Calculated properties

NaCl-type AlAs, -3% biaxial strain in the (001) plane / LAK (remark: doubtful) / energy relative to the unstrained structure 21.82 meV/atom